DFT results

compound, theory, remark, result
amorphous Zr93La7 oxide, DFT (r2SCAN), a learned potential made the glass, low-frequency dielectric constant 22.9
melt-quenched amorphous CaO-doped SiO₂ (11 mol% CaO), r2SCAN+rVV10, a learned potential made the glass, density 2.382 g/cm^3; modulus of elasticity 65.2 GPa; average cation coordination number 4.15; avg. bond length 1.732 Å; formation energy E_f -3.00 eV per atom